Simulation summary

zinc-blende tungsten mononitride
functional: revPBE
remark: doubtful: it includes the strain energy of another functional's geometry
ΔHf: 0.34 eV atom⁻¹
experiment: WN (δ, WC-type, P-6m2): formation enthalpy -24.5 kJ/mol (298 K)

Cd3ZnTe4 (Cmmm)
functional: LAK
remark: doubtful: it includes the strain energy of another functional's geometry
ΔHf: -0.27 eV atom⁻¹